At the HSE06 on r2SCAN geometries level, the germanium vacancy at the full screw dislocation in Ge (germanium) (Fd-3m) (Burgers vector 1/2⟨110⟩, line along ⟨110⟩, core structure: glide set, reconstructed with a double period, one defect per 16.1 Å of line) (remark: the same calculation in r2SCAN missed its lab check in Si; an electronic state is unsure; the clean core has a lower form) shows a defect–dislocation binding energy at E_F = E_V + 0.17 eV, positive for attraction of 2.07 eV and a defect–dislocation binding energy at E_F = E_V + 0.42 eV, positive for attraction of 1.80 eV.
According to r2SCAN meta-GGA, Si-site B impurity at the 90-degree Shockley partial dislocation in Si (silicon) (Fd-3m) (Burgers vector 1/6⟨112⟩, line along ⟨110⟩, glide plane (111), core structure: glide set, with the single-period reconstruction, one defect per 15.4 Å of line) (remark: this method missed its lab check) has a defect–dislocation binding energy at E_F = E_V + 0.08 eV, positive for attraction of 0.43 eV and a defect–dislocation binding energy at E_F = E_V + 0.59 eV, positive for attraction of 0.43 eV.
At the r2SCAN meta-GGA level, In substituting for Si at the C-core basal-plane 30° Shockley partial in SiC (silicon carbide) (P63mc) (4H polytype, Burgers vector 1/3⟨1-100⟩, line along ⟨11-20⟩, glide plane (0001), core structure: glide set, with its core atoms paired along the line, one defect per 12.3 Å of line) (remark: this method missed its lab check in Si) shows a defect–dislocation binding energy for q = -1, positive for attraction of 0.93 eV and a defect–dislocation binding energy for q = 0, positive for attraction of 1.45 eV.
According to DFT (PBEsol), platinum replacing aluminum at the pure edge (1/2)⟨110⟩ dislocation in Al (aluminum) (Fm-3m) (Burgers vector 1/2⟨110⟩, line along ⟨112⟩, glide plane (111), one defect per 9.8 Å of line) (remark: the same calculation in r2SCAN missed its lab check) has an E_b to the dislocation, positive if attractive of 0.26 eV.
According to dielectric-dependent r2SCAN hybrid on r2SCAN geometries, interstitial Cu at the threading mixed (a+c) dislocation in GaN (P63mc) (Burgers vector 1/3⟨11-23⟩, line along [0001], glide plane (1-100), lowest core structure found, one defect per 10.4 Å of line) (remark: the same calculation in r2SCAN missed its lab check in Si; the core shifts or is rebuilt, so it depends on the defects' spacing; may not be converged with the cell's size) has a defect–dislocation binding energy for q = +1, positive for attraction of 3.69 eV.
At the DFT (PBEsol) level, Zr_Mo at a ⟨100⟩-type edge dislocation in Mo (molybdenum) (Im-3m) (Burgers vector ⟨100⟩, line along ⟨011⟩, glide plane (011), one defect per 8.9 Å of line) (remark: the same calculation in r2SCAN missed its lab check in other metals) shows an E_b to the dislocation, positive if attractive of 1.19 eV.
At the DFT (PBEsol) level, Si_Ru at an edge ⟨a⟩ dislocation with a prismatic glide plane in Ru (ruthenium) (P63/mmc) (Burgers vector 1/3⟨11-20⟩, line along [0001], glide plane (1-100), one defect per 8.5 Å of line) (remark: the same calculation in r2SCAN missed its lab check in other metals) shows an E_b to the dislocation, positive if attractive of 1.53 eV.
At the RPBE on PBEsol geometries level, Pt on Cu's site at the 1/2⟨110⟩ edge dislocation in Cu (Fm-3m) (Burgers vector 1/2⟨110⟩, line along ⟨112⟩, glide plane (111), one defect per 8.7 Å of line) (remark: the same calculation in r2SCAN missed its lab check) shows an E_b to the dislocation, positive if attractive of 0.08 eV.
According to HSE06 on r2SCAN geometries, Si substituting for Ga at the As core of a 90° Shockley partial in GaAs (gallium arsenide) (F-43m) (Burgers vector 1/6⟨112⟩, line along ⟨110⟩, glide plane (111), core structure: glide set, with the double-period reconstruction, one defect per 16.0 Å of line) (remark: the same calculation in r2SCAN missed its lab check in Si; includes the potential of a charged line, which depends on the cell) has a defect–dislocation binding energy at E_F = E_V + 0.25 eV, positive for attraction of 0.04 eV and a defect–dislocation binding energy at E_F = E_V + 1.11 eV, positive for attraction of 1.40 eV.
According to DFT (PBEsol), Cu on Ir's site at the 1/2⟨110⟩ 60° dislocation in Ir (Fm-3m) (Burgers vector 1/2⟨110⟩, line along ⟨110⟩, glide plane (111), one defect per 8.1 Å of line) (remark: the same calculation in r2SCAN missed its lab check in other metals) has an E_b to the dislocation, positive if attractive of 0.59 eV.
At the RPBE on PBEsol geometries level, mixed 1/2⟨111⟩ dislocation (character angle 71°) with an B interstitial in W (tungsten) (Im-3m) (Burgers vector 1/2⟨111⟩, line along ⟨111⟩, glide plane (110), one defect per 8.2 Å of line) (remark: the same calculation in r2SCAN missed its lab check) shows an E_b to the dislocation, positive if attractive of 2.67 eV.
At the RPBE on PBEsol geometries level, iridium replacing rhodium at the pure edge (1/2)⟨110⟩ dislocation in Rh (rhodium) (Fm-3m) (Burgers vector 1/2⟨110⟩, line along ⟨112⟩, glide plane (111), one defect per 9.3 Å of line) (remark: the same calculation in r2SCAN missed its lab check in other metals; only the best place tried, as it's hardly bound or is repelled) shows an E_b to the dislocation, positive if attractive of 0.00 eV.
According to RPBE on PBEsol geometries, Cr_Ti at an edge ⟨a⟩ dislocation with a prismatic glide plane in Ti (titanium) (P63/mmc) (Burgers vector 1/3⟨11-20⟩, line along [0001], glide plane (1-100), one defect per 9.2 Å of line) (remark: the same calculation in r2SCAN missed its lab check in other metals) has an E_b to the dislocation, positive if attractive of 0.56 eV.
At the r2SCAN on RPBE geometries level, Mo_Co at a basal <a>-type edge dislocation in Co (cobalt) (P63/mmc) (Burgers vector 1/3⟨11-20⟩, line along ⟨1-100⟩, glide plane (0001), one defect per 8.7 Å of line) (remark: this method missed its lab check in other metals; relaxed with another moment than this method's; this method wrongly puts fcc cobalt below hcp) shows an E_b to the dislocation, positive if attractive of 0.16 eV.
At the dielectric-dependent r2SCAN hybrid on r2SCAN geometries level, Be_Ga at the perfect screw dislocation in GaP (gallium phosphide) (F-43m) (Burgers vector 1/2⟨110⟩, line along ⟨110⟩, core structure: glide set, reconstructed with a double period, one defect per 15.4 Å of line) (remark: the same calculation in r2SCAN missed its lab check in Si) shows a defect–dislocation binding energy for q = -1, positive for attraction of 0.11 eV.
At the RPBE on PBEsol geometries level, substitutional Zn (Pt site) at the 1/2⟨110⟩ dislocation of 60° character in Pt (platinum) (Fm-3m) (Burgers vector 1/2⟨110⟩, line along ⟨110⟩, glide plane (111), one defect per 8.3 Å of line) (remark: the same calculation in r2SCAN missed its lab check in other metals; only the best place tried, as it's hardly bound or is repelled) shows an E_b to the dislocation, positive if attractive of -0.01 eV.